Simulation summary

[r²SCAN] rhombohedral Al₄Ti₃O₁₂ (space group R3̄, #148): formation energy from the elements = -3.31 eV per atom